DFT results

CrGa (Fd-3m, no. 227)
functional: HSE06+D3
largest site-resolved magnetic moment: 3.62 μ_B
magnetisation μ_0M: 0.00 T
magnetic energy difference ΔE = E_other − E_FM (lowest-energy other order): -514 meV per magnetic atom